Task: estimate the r²SCAN result for MoO3 in #167.
Answer: shear modulus 62 GPa and Young's modulus 135 GPa